Calculated properties

1. amorphous oxide of In and Zn in the atomic ratio 1:3, O atom (bonded to 4 In; 3.05 Å from the defect) at an O vacancy (charge 0; the missing O was bonded to 2 In and 2 Zn; nearest metals Zn at 1.8 Å, In at 2.2 Å, In at 2.2 Å, Zn at 2.4 Å and Zn at 3.1 Å): r2SCAN (remark: such values missed their lab check; a learned potential made the glass; it may ionize in a larger cell) nuclear quadrupole coupling constant C_Q of ¹⁷O 2.14 MHz, quadrupole asymmetry parameter η 0.37
2. orthorhombic Sb2Se3 [Pnma, #62], Cu_Sb defect, Wyckoff position 4c, coordinated by 5 Se at an average distance of 2.84 Å: r2SCAN+rVV10 (remark: this charge state isn't settled) Bader charge on Cu for defect charge state q = +2 0.47 e, Bader charge on Cu for defect charge state q = -1 0.53 e, Bader charge on Cu for defect charge state q = -2 0.37 e, Bader charge on Cu for defect charge state q = -4 0.36 e
3. monoclinic HfO2, Cu_i-Sc_Hf complex, +1 charge state, S = 1/2, symmetry close to C1: r2SCAN on HSE06 geometries total net spin on copper atoms 0.58 electrons, total net spin on hafnium atoms 0.00 electrons, total net spin on oxygen atoms 0.43 electrons, total net spin on scandium atoms -0.01 electrons
4. bare Pt(111) slab, surface Pt atom (bonded to 9 Pt, and to Cl of the adsorbate; level with the adsorbate-free surface's top heavy atom; one of 3 alike) beside adsorbed atomic Cl, areal coverage of 0.94 per square nanometer: r2SCAN ΔSCF on r2SCAN+rVV10 geometries EB(Pt 4f7/2) (EF = 0, calibrated to one experimental line) 70.96 eV, ΔEB(Pt 4f7/2) relative to the substrate line -0.10 eV, Pt 4f7/2 initial-state shift vs. the substrate line -0.22 eV, final-state contribution to the Pt 4f7/2 core-level shift relative to the substrate peak 0.12 eV
5. oxidation of the Si–Ge linkage in the SiGe model compound SiF3–Ge(GeH3)3 with AcOOH in H2O, multistep oxidation in 1 M etchant with 3 extra explicit solvent waters: ωB97M-V/C-PCM//B3LYP-D4 (remark: this method missed its lab check; ωB97M-V's barriers for Ge and SiGe are far above those from measured etch rates) Gibbs energy of activation at 25 °C taken as the largest increase from the reactants or any preceding minimum 70.8 kJ/mol, log10(k_Eyring/s⁻¹) per bond at 25 °C with 1 mol/L etchant 0.4
6. Al(C2H5)F2 at Al-terminated ZrAl3(110) (D0₂₃ phase): detailed balance with unit sticking on RPBE//rev-vdW-DF2 (remark: the same calculation in rev-vdW-DF2 missed its lab check on binding energies) log10 of the rate constant for desorption in s⁻¹ at 200 °C 4.8, log10 of the rate constant for desorption in s⁻¹ at 300 °C 7.1, log10 of the rate constant for desorption in s⁻¹ at 400 °C 8.6
7. Mo3Al [Pm-3n], free-standing 0.74 nm diameter [111] nanowire, 24 atoms per repeat, as Al6Mo18: RPBE on rescaled r2SCAN geometries (remark: functionals differ widely on its moments) N(EF) 0.799 states/(eV atom)
8. (100) face of silicon, 2×1 reconstructed and covered with one hydrogen per dimer atom, after 1.7 hydrogen atoms per square nanometer are swapped for iodine, recoil ejection of I from the surface, outermost I atom with 1 I-Si bond to the surface, recoil along the outward surface normal, 1.18 nm² cell, 0 K: HSE06 on r2SCAN geometries (remark: the same calculation in r2SCAN missed its lab check on differences between elements' cohesive energies) energy to remove a neutral I atom to infinity without relaxation 3.07 eV
9. C [Fd-3m], Sb on C's site, charge 0, spin 1/2, about C3v symmetry, nucleus: C with 4 C at 1.54 Å, 4.65 Å from the atom with the most spin, mean of 3 alike: PBEsol on HSE06 geometries (remark: the cell is far too small for this state) carbon-13 contact hyperfine coupling 35.7 MHz, anisotropic ¹³C HFC A_aniso (A∥ = A_iso + 2A_aniso) 0.18 MHz, net spin within the atom's Voronoi cell 0.006 electrons
10. amorphous oxide of In and Ga in the atomic ratio 3:1, O atom (bonded to 2 In and 1 Ga; 3.37 Å from the defect) at interstitial H (charge -1; as H on metal; nearest metals In at 1.8 Å, In at 2.0 Å, Ga at 2.9 Å, In at 3.1 Å and In at 3.3 Å): r2SCAN (remark: such values missed their lab check; a learned potential made the glass; usually not the lowest form at this charge) nuclear quadrupole coupling constant C_Q of ¹⁷O 5.77 MHz, quadrupole asymmetry parameter η 0.50
11. in-layer B interstitial in free-standing InSe monolayer: rev-vdW-DF2 (remark: the same atoms are lower as another defect; such values missed their lab check) donor level (+/0) above Ev 1.15 eV, donor level (+/0) below Ec 0.32 eV, vacuum-aligned ε(+1/0) -5.01 eV, acceptor level (0/−) above Ev 1.27 eV, acceptor level (0/−) below Ec 0.20 eV, vacuum-aligned ε(0/-1) -4.89 eV
12. a-HfO2/ML-WSe2, Hf atom (bonded to 1 H at 1.87 Å and 6 O at 2.03 to 2.51 Å; bonded to the added H; 2.7 Å into the amorphous HfO2 from the interface) at interstitial H (charge -1; 1.2 Å into the amorphous HfO2 from the interface) in a stack: r2SCAN ΔSCF on HSE06+D3(BJ) geometries (remark: atoms' shifts narrowly missed their lab check; one small model of the interface; the frozen core made Hf's shifts 21% too large in test molecules) hafnium 4f binding energy minus its average over the interior of the amorphous HfO2 lacking the defect -0.88 eV
13. the reaction MoI4* → MoI3* + I* on Mo(110) precovered with 10.7 Si per nm², 1.12 nm² cell: RPBE//rev-vdW-DF2 (remark: an adsorbed state may be short-lived) reaction barrier measured from the adsorbed reactant 0.03 eV
14. amorphous 1:3:6 indium-gallium-zinc oxide, O atom (neighbours Ga at 1.93 Å (which has 4 O), Zn at 1.97 Å (4 O), Zn at 1.99 Å (3 O), In at 2.16 Å (5 O); 2.54 Å from the defect) at an O vacancy (charge +2; the missing O was bonded to 1 Ga and 3 Zn; nearest metals Zn at 2.0 Å, Zn at 2.5 Å, Zn at 2.8 Å, Zn at 2.8 Å and Ga at 3.0 Å), broadening of 1 eV, energy axis shifted so the ZnO peak matches experiment: LAK with a full core hole on r2SCAN geometries (remark: not checked against measurements; a learned potential made the glass; includes a lasting rearrangement of the glass) cross section at the 1st of 3 maxima in the O K-edge NEXAFS spectrum 1.33 Mb, σ_peak (O K-edge, 2nd of 3 peaks) 0.65 Mb, O K-edge XAS peak height (absolute cross section, 3rd of 3 peaks) 0.43 Mb
15. B1 MgO, Li_Mg-B_Mg complex, ground-state configuration in each charge state: HSEsol (remark: not checked against measurements) lowest eigenvalue of the elastic dipole tensor in charge state 0 (positive for lattice expansion) -3.3 eV, median of the three elastic dipole tensor eigenvalues for the defect with charge 0 (positive when the crystal tends to expand) -1.1 eV, largest principal value of the elastic dipole tensor in charge state 0 (positive for lattice expansion) 5.1 eV
16. reaction HfH(cyclo[CCHCHCHCH])(Cp)* → HfH(Cp)* + cyclo[CCHCHCHCH]* on Hf/N-terminated HfN(100): harmonic transition-state theory on RPBE//rev-vdW-DF2 (remark: the saddle has no imaginary mode on a rigid slab) 200 °C forward rate constant, log10(k/s⁻¹) -4.8, 300 °C forward rate constant, log10(k/s⁻¹) -1.7, 400 °C forward rate constant, log10(k/s⁻¹) 0.6, lg(k_rev/s⁻¹) at 300 °C, site-normalised, unit coverages 6.5